First-principles data

| compound | space group | case | theory | remark | result | experiment |
|---|---|---|---|---|---|---|
| Al3Ag | Pm-3m | (111)-oriented surface, t_film = 4.7 Å | PBEsol | - | work function 4.31 eV | - |
| In3Al2As5 | R3m | (11-20)-oriented surface, t_film = 8.4 Å | r2SCAN+rVV10 | doubtful: it includes the strain energy of another functional's geometry | surface energy 0.73 J/m² | - |
| TiNbSi4 | F222 | neutral Ti vacancy, 36-atom cell, from the pure elements | PBE | - | formation energy 3.86 eV | - |
| Co3NiSi8 | I4/mmm | copper on the nickel site, substitution level 1/4 | AM05 | doubtful: it includes the strain energy of another functional's geometry | substitution energy 1.57 eV | - |
| GeS | - | neutral germanium vacancy in a sheet, simulation box of 32 atoms | PBE | - | calculated widest gap near the Fermi level 1.585 eV; calculated gap between filled and empty levels 0.315 eV | - |
| AlN | - | (10-10)-oriented surface, t_film = 10.8 Å | HSE06@PBE | - | electron affinity 2.57 eV | AlN (P63mc): electron affinity 1.9 eV |
| Ge3Si3N8 | R-3m | neutral Si-on-Ge antisite, 28-atom cell, from the pure elements | SevenNet-0 (machine-learned potential) | - | formation energy -2.37 eV | - |
| TaWS4 | P-6m2 | neutral S vacancy (next to 3 Ta), 24-atom cell | rev-vdW-DF2 | - | mean outward shift of the defect site's first shell of neighbours 0.154 Å; largest shift of a host atom 0.329 Å | - |
| MoSeTe | P-3m1 | sheet, 2 layers | PBE+SOC | - | calculated smallest direct gap 1.175 eV | - |
| B2 TiZn | Pm-3m | (110) surface, 8.8 Å film | PBEsol | - | mean distance to the nearest neighbour 2.692 Å; distance between the film's outermost nuclei 7.082 Å; shortest distance between two atoms 2.670 Å | - |
| Ge9Si | R3m | - | PBE | - | formation energy 0.01 eV per atom | - |
| AuSn2 | Fm-3m | (111)-oriented surface, t_film = 3.9 Å | SevenNet-0 (machine-learned potential) | - | surface energy 0.26 J/m² | - |
| SnGe4Si | P3m1 | - | PBE | - | lowest optical phonon at the zone centre (negative if imaginary) 46.49 cm⁻¹ | - |
| KNaLi2Te2 | Pmma | (110)-oriented surface, t_film = 9.3 Å | PBEsol | - | calculated smallest direct gap 2.059 eV | - |
| Ga3SbS4 | I4/mmm | neutral sulfur vacancy (next to 5 Ga and 1 Sb), vs. pure elements, 32 atoms/cell | PBE | doubtful | formation energy 0.30 eV | - |
| Sc2GeSiO7 | Cm | - | PBEsol | - | elastic Debye temperature 574.1 K | - |